Simulation summary

[r2SCAN meta-GGA] Fe2CoPt6 (space group Fmmm): bulk modulus K = 234 GPa
[r2SCAN meta-GGA] lanthanum palladium silicide (La2Pd5Si) (space group I4mm): absorptive part of the interband relative permittivity at 0.5 eV = 43, absorptive part of the interband relative permittivity at 0.75 eV = 71, absorptive part of the interband relative permittivity at 1 eV = 55, absorptive part of the interband relative permittivity at 1.25 eV = 34, absorptive part of the interband relative permittivity at 1.5 eV = 25, absorptive part of the interband relative permittivity at 2 eV = 14
[r2SCAN+rVV10] LaRh4Bi12 intermetallic (space group Im-3): real part of the dielectric function at 633 nm = -4.2, Im(ε) at 633 nm = 34
[r2SCAN+U+rVV10] RbTlVCl4 (space group I4mm): E_hull = 33 meV/atom, ρ_calc = 4.16 g cm⁻³, DFT+SOC formation energy = -1.649 eV per atom
[r2SCAN meta-GGA] ZnIn2 intermetallic (space group I4/mcm): real part of the dielectric function at 633 nm = -45, Im(ε) at 633 nm = 18
[r2SCAN meta-GGA] yttrium nickel copper carbide (Y2NiCuC) (space group P4/mmm): bulk modulus K = 109 GPa
[r2SCAN with spin–orbit coupling] calcium silver bismuth selenide (Ca2AgBiSe4) (space group P2/m): spin-orbit-induced spin splitting in the valence band = 0.00 meV, spin-splitting coefficient αVB = 0.00 eV Å, SOC-induced conduction-band spin splitting = 0.00 meV, conduction-band spin-splitting constant α = 0.00 eV Å
[r2SCAN meta-GGA] Ba2IrO4 (space group P21/c): average QTAIM charge of Ba = 1.59 e, average QTAIM charge of Ir = 1.45 e, average QTAIM charge of O = -1.15 e
[r2SCAN+rVV10] VSbO2F6 (space group P-1): elastic constant C24 = 6.7 GPa, elastic constant C25 = 3.8 GPa, elastic constant C26 = -7.9 GPa, elastic constant C34 = 1.7 GPa, elastic constant C35 = -7.6 GPa, elastic constant C36 = -0.8 GPa
[r2SCAN meta-GGA] Ta4FeZn intermetallic (space group P4/mcc): n(Ta 5d) per atom summed over filled states = 4.1, normalized first moment of the occupied Ta 5d projected density of states about EF = -1.96 eV, n(Fe 3d) per atom summed over filled states = 6.7, normalized first moment of the occupied Fe 3d projected density of states about EF = -2.52 eV, n(Zn 3d) per atom summed over filled states = 9.9, normalized first moment of the occupied Zn 3d projected density of states about EF = -7.39 eV
[r2SCAN meta-GGA] sodium chromium vanadium sulfide (Na3CrV3S8) (space group R3m): magnetization = 0.33 T, spin polarization of the density of states at the Fermi level = 100 %
[r2SCAN meta-GGA] La3Pd2Ag9 intermetallic (space group Immm): intraband plasma frequency = 3.40 eV, rms Fermi velocity ⟨v_F²⟩^(1/2) = 4.82 ×10⁵ m/s, resistivity–mean free path product (ρλ) = 22.0 ×10⁻¹⁶ Ω m², smallest principal plasma frequency = 2.42 eV, max. plasma freq. = 4.21 eV, ρλ along the most favorable axis = 15.0 ×10⁻¹⁶ Ω m²
[r2SCAN meta-GGA] Zr5Ge2As (space group I4/mcm): magnitude of CQ(As) = 29.6 MHz, frequency of the uppermost As NQR line = 14.8 MHz
[r2SCAN meta-GGA] V2RuPt intermetallic (space group C2/m): intraband plasma frequency = 2.27 eV, rms Fermi velocity ⟨v_F²⟩^(1/2) = 2.62 ×10⁵ m/s, resistivity–mean free path product (ρλ) = 28.6 ×10⁻¹⁶ Ω m², smallest principal plasma frequency = 2.01 eV, max. plasma freq. = 2.57 eV, ρλ along the most favorable axis = 21.9 ×10⁻¹⁶ Ω m²
[r2SCAN+rVV10] lanthanum iridium telluride (La6IrTe2) (space group P-62m): average volume per atom = 30.4 Å3/atom
[r2SCAN meta-GGA] ScRu5Ga6 intermetallic (space group Immm): intraband plasma frequency = 3.58 eV, rms Fermi velocity ⟨v_F²⟩^(1/2) = 4.02 ×10⁵ m/s, resistivity–mean free path product (ρλ) = 16.3 ×10⁻¹⁶ Ω m², smallest principal plasma frequency = 2.91 eV, max. plasma freq. = 4.60 eV, ρλ along the most favorable axis = 9.99 ×10⁻¹⁶ Ω m²
[r2SCAN meta-GGA] titanium sulfide (TiS) (space group P6_3/mmc): n(Ti 3d) per atom summed over filled states = 3.1, normalized first moment of the occupied Ti 3d projected density of states about EF = -2.57 eV, n(S 3p) per atom summed over filled states = 4.6, normalized first moment of the occupied S 3p projected density of states about EF = -5.50 eV
[r2SCAN meta-GGA] Na2BrF8 (space group C2/m): total magnetic moment per atom = 0.09 μB per atom
[r2SCAN meta-GGA] ScTaRu intermetallic (space group Cmcm): mean Sc Bader volume = 10.4 Å³, mean Ta Bader volume = 18.2 Å³, mean Ru Bader volume = 23.3 Å³
[r2SCAN meta-GGA] VMn2Co5 intermetallic (space group I4/mmm): real part of the dielectric function at 633 nm = -1.2, Im(ε) at 633 nm = 38
[r2SCAN meta-GGA] strontium titanium fluoride (SrTi2F10) (space group C2/c): effective electron mass at 6° to the a direction = 3.0 m_e, electron effective mass in a direction tilted 6 degrees from the perpendicular to the ab plane = 7.6 m_e
[r2SCAN meta-GGA] strontium mercury iridium oxide (Sr2HgIrO6) (space group R-3): average volume per atom = 14.0 Å3/atom
[r2SCAN+rVV10] La4SiSbN (space group Cmcm): intraband plasma frequency = 2.20 eV, rms Fermi velocity ⟨v_F²⟩^(1/2) = 3.17 ×10⁵ m/s, resistivity–mean free path product (ρλ) = 34.7 ×10⁻¹⁶ Ω m², smallest principal plasma frequency = 1.63 eV, max. plasma freq. = 2.51 eV, ρλ along the most favorable axis = 28.1 ×10⁻¹⁶ Ω m²
[r2SCAN+rVV10] potassium zinc scandium chloride (KZnScCl6) (space group P-31c): chlorine 3p band centre (filled states only, valence band top at zero) = -1.30 eV